First-principles data

Task: estimate the r2SCAN result for the (010) surface of CsRbAuP (Ama2) (15.2 Å film).
Answer: calculated E_gap 0.00 eV

Q: What does PET-OMAD-S (machine-learned potential) give for ZrNb3Al2C2 (P3m1)?
A: The volume is 14.9 Å3/atom.

Q: What does HSE06 give for the (100) face of GeNi3Se4 (I-42m, No. 121) (5.4 Å thick layer)?
A: The calculated E_gap is 0.00 eV.

Q: What does rev-vdW-DF2 give for the (010) face of Ge2Pd2Pt (Cmc21, No. 36) (13.6 Å thick layer)?
A: The work function φ is 4.73 eV.

Task: estimate the r2SCAN result for the (001) surface of Pd8InGa2 (Immm) (18.2 Å film).
Answer: work function φ 4.84 eV

Q: What does rVV10 give for the point defect P_{Te} (site 3 of 3) in HfPt2Se3Te3 (Cm, No. 8) (site fraction 1/12) (remark: doubtful: it relaxed to a cell whose proportions differ from the given one's by over 8%)?
A: The density of electronic states g(E) within roughly 0.4 eV on either side of the Fermi level is 0.270 states/eV per atom.

Q: What does r2SCAN give for the point defect v_{Br} (q = 0) (site 2 of 2) in AsBr5Cs2 (I4mm, No. 107) (32-atom supercell, referenced to the pure elements)?
A: The defect formation energy is 1.75 eV.

Q: What does HSE06 give for the point defect v_{Ag} (q = 0) in AgAlAu2 (P4/mmm, No. 123) (32-atom simulation cell)?
A: The density of electronic states g(E) within roughly 0.4 eV on either side of the Fermi level is 0.248 states/eV per atom.

Q: What does HSE06 give for Co2Fe3Ni7 (C2, No. 5)?
A: The net magnetic moment μ is 1.55 μ_B/atom.

Q: What does PBEsol give for the (100) face of As2CoRhSr (I-4m2, No. 119) (3.9 Å thick layer)?
A: The mean distance to the closest neighbouring atom is 2.472 Å, the distance between the top and bottom atomic planes of the slab is 3.373 Å and the shortest interatomic contact is 2.253 Å.

Task: estimate the PET-MAD-S 1.6 (machine-learned potential) result for the point defect v_{F} (q = 0) in AgF6Te (Fm-3m, No. 225) (32-atom supercell, referenced to the pure elements).
Answer: defect formation energy 1.61 eV

Task: estimate the HSE06 result for the point defect Cd_{In} in Au5InSb2 (P21/m, No. 11) (site fraction 1/4).
Answer: density of electronic states g(E) within roughly 0.4 eV on either side of the Fermi level 0.297 states/eV per atom

Q: What does r2SCAN+SOC give for the (110) surface of PtPdCu2 (Fm-3m) (4.2 Å film)?
A: The density of electronic states g(E) within roughly 0.2 eV on either side of the Fermi level is 1.096 states/eV per atom.

Task: estimate the AM05 result for Ag7AuTi4 (I4mm, No. 107).
Answer: calculated E_gap 0.00 eV

Task: estimate the PBEsol result for the point defect v_{N} (q = 0) (next to 1 In and 5 Y) in InN3ScY (P4/nmm, No. 129) (48-atom simulation cell) (remark: doubtful).
Answer: net spin magnetization integrated over the cell 0.333 μB and largest local magnetic moment (spin contribution) 0.023 μB

Task: estimate the MS1 result for the point defect N_{O} (site 2 of 3) in tellurium dioxide (Ima2, No. 46) (site fraction 1/32).
Answer: net spin magnetization integrated over the cell 1.007 μB and largest local magnetic moment (spin contribution) 0.193 μB